First-principles data

1. amorphous gallium-zinc oxide (5:1 Ga:Zn), 12 Zn atoms, quenched, defect-free, sample ID 1: LAK on r2SCAN geometries (remark: such values missed their lab check; a learned potential made the glass) mean size of the quadrupole coupling C_Q of ⁶⁷Zn (over all) 21.8 MHz, mean size of the quadrupole coupling C_Q of ⁶⁷Zn (over the 7 bonded to 4 O) 24.2 MHz, mean size of the quadrupole coupling C_Q of ⁶⁷Zn (over the 5 bonded to 5 O) 18.6 MHz
2. InGaZnO4 (amorphous), O atom (neighbours Ga at 1.91 Å (which has 5 O), Zn at 1.99 Å (4 O), In at 2.01 Å (5 O)), melt-quench model no. 2, without defects, 1 eV smearing, energy calibration from the experimental ZnO peak position: r2SCAN with a full core hole (remark: not checked against measurements; a learned potential made the glass) peak cross-section of the O K-edge absorption (1st of 3 peaks) 1.05 Mb, peak cross-section of the O K-edge absorption (2nd of 3 peaks) 0.44 Mb, peak cross-section of the O K-edge absorption (3rd of 3 peaks) 0.44 Mb
3. gas-phase ion-pair formation e⁻ + W(CO)4(CNMe) → W(CO)4⁺ + CNMe⁻ (as loosely held pieces) + e⁻, CNMe: methyl isocyanide: B2GP-PLYP-D3(BJ)//ωB97X-D3(BJ) (remark: not checked against measurements) thermochemical threshold energy at 0 K 10.76 eV
4. 2H-WS2, Fe_i: HSE (remark: a lower state may be missing; this method missed its lab check on levels) emission width at 300 K (hole capture at charge 0) 0.24 eV
5. perovskite compound CaHfO3, (111) epitaxial film at a biaxial misfit strain of -2%, P21/c phase: r2SCAN+rVV10 (remark: not checked against measurements) effective coordination number of Hf 6, largest displacement of Hf from its ideal site 0.00 Å, largest displacement of O from its ideal site 0.64 Å
6. 4H-SiC, (v_Si–F_i) defect complex, 4H polytype, charge -2, spin 1/2, on the quasi-cubic site of Si, about Cs symmetry, nucleus: F with 1 C at 1.42 Å, part of the defect, 2.37 Å from the atom with the most spin: r2SCAN on HSE06 geometries (remark: in a test radical the isotropic part was over 25% off the all-electron value) isotropic ¹⁹F hyperfine coupling a 126 MHz, axial ¹⁹F hyperfine coupling b (A∥ = a + 2b) 64.9 MHz
7. Si, (Sn_Si–v_Si) defect complex, charge 0, spin 1, about D3d symmetry, nucleus: Si with 4 Si at 2.36 to 2.39 Å, 3.92 Å from the atom with the most spin, mean of 6 alike: r2SCAN on HSE06 geometries (remark: the ground state is unsure) net spin on the atom (in its Voronoi cell) 0.013 electrons
8. electron-impact cracking of BH2(OH2) gas to BH(OH2)⁺ + H + 2e⁻: B2GP-PLYP-D3(BJ)//ωB97X-D3(BJ) (remark: not checked against measurements; the neutral has a lower form) thermochemical threshold energy at 0 K 10.26 eV
9. one Ti adatom on free-standing graphene with an isolated C vacancy at a biaxial tensile strain of 6%: r2SCAN+rVV10 (remark: this method missed its lab check) binding energy (at its deepest site, against the free atom, positive if bound) 8.83 eV, energy relative to the free atom (at the transition state for passing through) -6.96 eV, energy relative to bulk Ti (at its deepest site) -3.95 eV, energy relative to bulk Ti (at the transition state for passing through) -2.08 eV, energy relative to an adatom on the pristine sheet (at its deepest site) -6.58 eV, energy relative to an adatom on the pristine sheet (at the transition state for passing through) -4.71 eV
10. loss of OH from S(OH)2 to give S(OH) in the gas phase: CCSD(T)//ωB97X-D3(BJ) (remark: not checked against measurements) bond dissociation energy at 0 K 3.12 eV
11. fourth transition state in the aqueous cleavage of the Si-N bond of SiF3-N(SiH3)2 (a cluster model of silicon nitride) by water (helped by ethylenediamine), 3 further explicit waters, etchant at 1 mol/L, associative path; at this point: H transfer: B3LYP-D4/C-PCM Si-N distance (bond to the leaving group) 1.985 Å, magnitude of the imaginary frequency 1160 cm-1
12. quartz (SiO2) (P3_221, No. 154), Pt_i, dopant-favourable growth limit, μ_Pt − μ_Pt(elemental) = 0 eV: r2SCAN with HSE06 band edges (remark: a lower state may be missing; not checked against measurements) formation energy with Fermi level at valence band top (charge +1) 1.39 eV, formation energy with Fermi level at valence band top (charge 0) 4.84 eV, formation energy with Fermi level at valence band top (charge -1) 11.22 eV, formation energy with Fermi level at valence band top (charge -2) 17.16 eV, formation energy with Fermi level in mid gap 4.84 eV